Q: What does r2SCAN+rVV10 give for wurtzite GaN with 25% Mg and 12.5% Ta on the cation sublattice (stress-free, one quasi-random Ga30Mg12Ta6N48 cell) (remark: not checked against measurements)?
A: The lattice constant a is 3.259 Å and the lattice constant c is 5.217 Å.

Q: What does PBE0-D3(BJ)//ωB97X-D3(BJ) give for the gas-phase addition of H2O to rhodium mono(acetylacetonate) affording RhH(acac)(OH) (acac: acetylacetonate) (remark: the same calculation in ωB97M-V missed its lab check on activation energies; a ground state's spin is unsure)?
A: The activation enthalpy at 298 K (from separated reactants, singlet path) is -6.8 kJ/mol.

Task: estimate the PBEsol on HSE06 geometries result for an As_Al center in w-AlN (charge -3, spin 1/2, about C1 symmetry) (remark: this charge is never the stable one).
Answer: net spin on all the Al atoms 0.19 electrons, net spin on all the As atoms 0.41 electrons and net spin on all the N atoms 0.40 electrons

Task: estimate the scalar-relativistic r2SCAN result for the Ru–Te pair (neutral atoms, isolated) (lowest electronic state found, spin-unrestricted).
Answer: net number of unpaired spins (1.4 Å apart) 0.00, net number of unpaired spins (1.5 Å apart) 0.00, net number of unpaired spins (1.6 Å apart) 0.00, net number of unpaired spins (1.8 Å apart) 2, net number of unpaired spins (2 Å apart) 4 and net number of unpaired spins (2.2 Å apart) 4

Task: estimate the harmonic transition-state theory on optB88-vdW//rev-vdW-DF2 result for the reaction Al(Me-amd)I2* → Al(Me-amd)I* + I* on Al-terminated θ-CuAl2(001) (Me-amd: N,N'-dimethylacetamidinate) (remark: the same calculation in rev-vdW-DF2 missed its lab check on barriers).
Answer: log10 of the forward rate constant in s⁻¹ (200 °C) 11.6, log10 of the forward rate constant in s⁻¹ (300 °C) 11.8, log10 of the forward rate constant in s⁻¹ (400 °C) 11.9, log10 of the backward rate constant in s⁻¹ (300 °C, per site at unit coverages) 10.3 and log10 of the reaction probability per collision from the gas (300 °C) 0.0

Task: estimate the transition-state theory on HSE06-D3(BJ)//r2SCAN+rVV10 result for the reaction O-[C3H9Si]* + Ru(EtCp)2 → O-Ru(EtCp)* + [C3H9Si]EtCp (Ru(EtCp)2 = bis(ethylcyclopentadienyl)ruthenium) at a full inhibitor layer of (dimethylamino)trimethylsilane (bound by SiMe3(NMe2) + H* → SiC3H9* + C2H7N; 2.7 per nm²) on amorphous WO3 with an OH density of 4.1 nm⁻², as a model of native W oxide (1.46 nm² cell, gas at 10 Pa) (remark: not checked against measurements; from a constrained structure, not a true saddle; one patch of a glass that a learned potential made; the final products' energy is unknown; with estimated vibrations).
Answer: log10 of the net rate per site in s⁻¹, ignoring competing reactions (150 °C) -57.9, log10 of the net rate per site in s⁻¹, ignoring competing reactions (250 °C) -47.1 and log10 of the net rate per site in s⁻¹, ignoring competing reactions (350 °C) -39.7

Q: What does HSE06 on r2SCAN geometries give for bulk SiGe (F-43m) in which 3.12% of the silicon sites are occupied by bismuth (impurity density 7.3×10²⁰ cm⁻³) (ordered alloy, periodic array of neutral dopants, at the undoped r2SCAN lattice, no spin-orbit coupling) (remark: not checked against measurements)?
A: The Fermi level above the conduction band edge (undoped host with as many electrons in rigid bands) is 0.242 eV and the density of states at the Fermi level (undoped host with as many electrons in rigid bands) is 4.8e+21 per eV per cm³.

Q: What does ωB97M(2) with measured sublimation enthalpies and rev-vdW-DF2's formation energy of the solid give for the reaction Ru(tmm)(CO)3(g) + 6 Al(C2H5)3(g) → RuAl6(s) + CH3C(CH2)CH3(g) + 10 C2H4(g) + 8 C2H6(g) + 3 CO(g) (tmm: trimethylenemethane) (remark: the same calculation in ωB97M-V missed its lab check)?
A: The reaction enthalpy at 298 K is 1.63 eV.